DFT results

| compound | system | functional | remark | log10 of the uptake rate on Rh(111) over that on HfO2 (150 °C) | log10 of the uptake rate on Rh(111) over that on HfO2 (250 °C) | log10 of the uptake rate on Rh(111) over that on HfO2 (350 °C) |
|---|---|---|---|---|---|---|
| clean Rh(111) compared with amorphous HfO₂ with an OH density of 6.7 nm⁻² | initial uptake of tetrakis(dimethylamido)hafnium with no inhibitor, precursor gas at 10 Pa | transition-state theory on optB88-vdW//r2SCAN+rVV10 (no better than guessing on published processes) | r2SCAN+rVV10 missed its lab check on sticking probabilities; first steps on ideal surfaces, not a film's selectivity; one patch of a glass that a learned potential made; this approach missed its lab check on selectivity; uptake on Rh(111) may be too high | 0.0 | 0.0 | 0.0 |